alpha-cobalt orthosilicate | r2SCAN+U | K0 148 GPa; vs experiment: bulk modulus 148 GPa
Ba8InGe2 (space group C2/m, monoclinic) | r²SCAN | K0 16 GPa
Sc3Ni3Zn (space group Cmcm, orthorhombic) | r²SCAN | K0 112 GPa
Zr2Ni2Zn3 (space group C2/m, monoclinic) | r²SCAN | K0 136 GPa
YSc3S4 (space group Cmmm, orthorhombic) | r²SCAN | K0 104 GPa
HfTe (space group P4/nmm, tetragonal) | r2SCAN+rVV10 | K0 54 GPa
ordered Mg0.25Zn0.75F2 (space group Cm, monoclinic) | r²SCAN | K0 90 GPa
Sb4Te2S (space group R-3m) | r2SCAN+rVV10 | K0 31 GPa
Ca7CuPt2O12 (space group C2, monoclinic) | r²SCAN | K0 117 GPa
rock-salt germanium monosulfide | r²SCAN | K0 68 GPa; vs experiment: GeS (alpha-SnS type, Pnma): bulk modulus 40.7 GPa
NbPd2Pt (space group Pmmn, orthorhombic) | r²SCAN | K0 228 GPa
Hf2NbTe2 (space group I4/mmm) | r2SCAN+rVV10 | K0 59 GPa